formula & space group & case & functional & remark & average volume per atom [Å³/atom] \\
\hline
monoclinic Ag$_2$HgSiSTe$_3$ & No. 8 & - & DFT (r2SCAN) & - & 29.4 \\
AuSn4InSb4 & P2 & at 6 GPa & DFT (PBEsol) & - & 24.3 \\
Zr5Ti3Co2Ag6 & I4mm & at 10 GPa & DFT (r2SCAN) & doubtful & 16.7 \\
cubic intermetallic MgZrCo$_2$ & No. 225 & - & DFT (r2SCAN) & - & 14.3 \\
tetragonal Sr$_3$Ge$_2$O$_7$ & No. 139 & - & MACE-MPA-0 (machine-learned potential) & - & 12.6 \\
Cu2HgSnTe4 & Aem2 & - & DFT (PBEsol) & - & 29.5 \\
orthorhombic NiGaSe$_2$ (nickel gallium selenide) & No. 43 & - & DFT (PBEsol) & - & 20.6 \\
orthorhombic intermetallic CaMg$_2$Pt & No. 63 & - & vdW-DF2 & - & 23.7 \\